{"formula": "Ar at a Σ3(110) twist GB in bcc Mo", "case": "substituting on the most open Mo site, one solute atom per 0.84 nm²", "xc": "r2SCAN", "remark": "this method missed its lab check", "segregation energy relative to a substitutional site in bulk Mo (negative = favorable segregation) [eV]": 0.00}